Computed values

crystal & symmetry & case & functional & remark & result \\
\hline
amorphous indium-gallium oxide (1:2 In:Ga) & - & Ga atom (bonded to 4 O; 2.70 Å from the defect) at interstitial H (charge +1; as a hydroxyl; nearest metals Ga at 2.5 Å, Ga at 2.7 Å, Ga at 2.7 Å, In at 2.7 Å and Ga at 3.3 Å) & HSE06 on r2SCAN geometries & such values missed their lab check; a learned potential made the glass & quadrupole coupling C_Q of ⁷¹Ga 14.2 MHz \\
(-111)-oriented monoclinic ZrO$_{2}$ after surface hydroxylation (4.5 × 10¹⁴ OH/cm² in bridging sites) & - & N atom (bonded to 2 C and Zr) of intact adsorbed ZrCp(NMe2)3, coverage 0.75 per nm² & HSE06 ΔSCF on r2SCAN+rVV10 geometries & not checked against measurements; partly dissociated, with a bond stretched by over 18%; a bond of the surface opens & core-level N 1s binding-energy shift (relative to N bonded to 2 C and Zr in gaseous ZrCp(NMe2)3, a mean over 3 such atoms) -0.87 eV \\
bare GaN(10-10) & - & ordered monolayer of the carboxylic acid C7HF5O2 (R-COOH → RCOO* + H*, R = pentafluorophenyl, H* on a surface anion), 4.06 molecules per nm², 2 per cell & r2SCAN+rVV10 on rev-vdW-DF2 geometries & not checked against measurements & reaction energy per molecule (from the uncoated surface and the gas, negative if favourable) -3.91 eV \\
aqueous conversion of [Pt(C6H5N3)(OH)4(H2O)] (octahedral, singlet, ligand bound by 1 ring N, protonated at ring N) to [Pt(C6H4N3)(OH)3(H2O)2] (octahedral, singlet, ligand bound by 1 ring N) & - & balanced by liquid water; ligand, in any protonation state: benzotriazole & PBE0-D3(BJ)/SMD//B3LYP-D4 with no outer waters & not checked against measurements & standard Gibbs energy change at 25 °C 2.2 kJ/mol \\
rutile SnO2 & P42/mnm & Os on Sn's site, charge +1, spin 3/2, about D2h symmetry, nucleus: O with 1 Os at 1.96 Å and 2 Sn at 2.11 to 2.13 Å, 1.96 Å from the atom with the most spin, mean of 4 alike & hybrid DFT (HSE06) & - & principal ¹⁷O hyperfine value (smallest in size) -1.14 MHz; principal ¹⁷O hyperfine value (middle in size) 4.49 MHz; principal ¹⁷O hyperfine value (largest in size) -12.2 MHz; core-polarization part of the isotropic ¹⁷O hyperfine coupling 4.60 MHz \\
HfO2 & Pca21 & Sr on Hf's site next to Y on Hf's site, in its lowest form at each charge & hybrid DFT (HSE06) & the pair may not be bound; its two charges lie on unlike sites or axes; not checked against measurements & transition level above the valence band top at a hydrostatic volume change of -1.5% (-1/-3) 1.480 eV; transition level above the valence band top at a hydrostatic volume change of +1.5% (-1/-3) 1.415 eV; transition level above the valence band top at -2% biaxial strain in the (001) plane (-1/-3) 1.515 eV; transition level above the valence band top at +2% biaxial strain in the (001) plane (-1/-3) 1.362 eV; transition level above the valence band top at -1% strain under uniaxial stress along [100] (-1/-3) 1.419 eV; transition level above the valence band top at +1% strain under uniaxial stress along [100] (-1/-3) 1.470 eV \\
the gas-phase protolysis Co(EtCp)2 + HCl → Co(EtCp)Cl + EtCpH & - & EtCpH: 1-ethylcyclopentadiene & PW6B95-D3(BJ)//ωB97X-D3(BJ) & the same calculation in ωB97M-V missed its lab check on activation energies; DFT didn't confirm the whole path & transition-state enthalpy at 298 K (relative to the separated reactants, doublet path, step 2 of 2) 76.0 kJ/mol \\
tantalum monocarbide & Fm-3m & freestanding [111]-oriented nanowire, 0.43 nm in diameter,, 10 atoms per repeat, as Ta5C5, 300 K, current along the wire & PBEsol + non-self-consistent spin-orbit coupling on rescaled r2SCAN geometries & not checked against measurements; partly reconstructed from the ideal cut; very sensitive to the Fermi level; run without spin, though it may be magnetic & ballistic conductance (Fermi level shifted by -0.2 eV) 1.99 G₀; ballistic conductance (Fermi level shifted by -0.1 eV) 1.82 G₀; ballistic conductance (Fermi level shifted by +0.1 eV) 1.00 G₀; ballistic conductance (Fermi level shifted by +0.2 eV) 0.999 G₀ \\